Task: estimate the optB86b-vdW on r2SCAN geometries result for Re migration by the interstitial mechanism in TaN (P-62m) (remark: not checked against measurements; may not be converged with the cell's size).
Answer: transition-state solution energy of Re, highest saddle, vs. elemental bulk Re 11.40 eV

Q: What does RPBE on r2SCAN geometries give for interstitial Ag diffusion in elemental tantalum (P42/mnm, no. 136) (remark: not checked against measurements; a lower path may be missing)?
A: The transition-state solution energy of Ag, highest saddle, vs. elemental bulk Ag is 5.37 eV.